{"compound": "HfZrSiO6", "space_group": "P1, triclinic", "method": "GGA-PBEsol", "D_calc [g/cm³]": 3.586, "avg. NN distance rNN [Å]": 1.767, "unit cell dimension a [Å]": 5.651, "length of lattice vector b [Å]": 5.697, "lattice parameter c [Å]": 6.323, "average distance between Zr and its 4 nearest neighbours [Å]": 1.952}
{"compound": "KAlTe2", "space_group": "I4/mcm", "method": "GGA-PBEsol", "D_calc [g/cm³]": 4.274, "avg. NN distance rNN [Å]": 2.852, "unit cell dimension a [Å]": 8.505, "lattice parameter c [Å]": 6.902, "average distance between Al and its 4 nearest neighbours [Å]": 2.653}
{"compound": "ZnO", "space_group": "P42/mnm", "system": "P substituting for O, 1 in 16", "method": "GGA-PBEsol", "total spin magnetic moment of the cell [Bohr magnetons]": 1, "maximum local spin moment [Bohr magnetons]": 0.220}
{"compound": "La2NiO4", "space_group": "Fmmm", "method": "GGA-PBEsol", "magnetization M [μB per atom]": 0.13}
{"compound": "ordered Mg0.5Zn0.5Se", "space_group": "R3m, rhombohedral", "system": "(11-20) surface plane, slab thickness = 6.1 Å", "method": "HSE", "valence band maximum below the vacuum level [eV]": 6.42}
{"compound": "AlN", "space_group": "F-43m", "system": "(110) surface, 6.2 Å film", "method": "HSE06@PBE", "electron affinity [eV]": 2.96, "experiment": "AlN (wurtzite, P63mc): electron affinity = 1.9 eV (298 K)"}
{"compound": "PtS", "space_group": "P42/mmc", "system": "(101) surface, 18.1 Å film", "method": "rev-vdW-DF2", "electron affinity [eV]": 5.23}
{"compound": "ordered In0.5Ga0.5Se", "space_group": "R3m, rhombohedral", "method": "r2SCAN+rVV10", "harmonic average of the effective mass of holes over crystal directions [m₀]": 0.195}
{"compound": "Si2N2O", "space_group": "Cmc21", "system": "Sb substituting for Si, 1 in 12", "method": "revTPSS", "total spin magnetic moment of the cell [Bohr magnetons]": 1, "maximum local spin moment [Bohr magnetons]": 0.217}
{"compound": "Ga2NP", "space_group": "Pmn21, orthorhombic", "system": "(100) surface plane, slab thickness = 5.2 Å", "method": "GGA-PBEsol", "electron affinity [eV]": 4.11}
{"compound": "NbP", "space_group": "I41md", "system": "(110) surface, 7.0 Å film", "method": "GGA-PBEsol", "surface energy σ [J m-2]": 2.52}
{"compound": "GeSb2SeTe3", "system": "sheet", "method": "GGA-PBEsol", "unit cell dimension a [Å]": 4.139, "length of lattice vector b [Å]": 7.171, "avg. NN distance rNN [Å]": 2.893, "out-of-plane distance between the outermost atoms [Å]": 10.64, "average distance between Se and its 6 nearest neighbours [Å]": 2.944}